Simulation summary

We ran PBEsol on the band of the antisymmetric deformation of CH3 bonded to Al (4 modes per cell) at the reacting site after the step O-SiMe3* + AlMe3 → O-AlMe2* + SiMe4 (earlier: SiMe3(NMe2) binds at O-H and loses NMe2 as HNMe2) on SiO2(101) (α-cristobalite, 4.9 single silanols/nm²) (in-plane cell area of 1.6 nm²) (remark: not checked against measurements; the product may have lower forms) and found that its integrated IR absorption intensity per cell, polarised along the surface normal is 3.0 km/mol.

We ran PBEsol on the band of the rock of NH2 bonded to Si (one mode per cell) at the reacting site after the step N-H* + SiMe3(NMe2) → N-SiMe3* + HNMe2 on β-Si3N4(10-10) with 4.5 NH2 and 4.5 NH per nm² (1.3 nm² cell) (remark: not checked against measurements; the product may have lower forms) and found that its integrated IR absorption intensity per cell, polarised along the surface normal is 14 km/mol.

We ran rev-vdW-DF2 on the band of the W-F stretch of F bonded to Ru and W (2 modes per cell) at the reacting site after the step WF4* → WF3* + F* (earlier: WF6 dissociates at its bond to F, then the fragment gives F to the face) on pristine Ru(0001) slab (in-plane cell area of 1.0 nm²) (remark: not checked against measurements; the product may have lower forms) and found that its integrated IR absorption intensity per cell, polarised along the surface normal is 1.7 km/mol.

When the band of the bend of CH bonded to two C (the 9th highest in wavenumber of 9 such; one mode per cell) at the reacting site after the step Si-H* + SiPh(OMe)3 → Si-SiPh(OMe)2* + MeOH on H-passivated Si(100)-2×1 surface made up of H–Si–Si–H dimers (in-plane cell area of 1.2 nm²) is calculated with PBEsol (remark: not checked against measurements; the product may have lower forms; rough, from few k-points), the IR intensity per cell summed over both in-plane directions is 36 km/mol.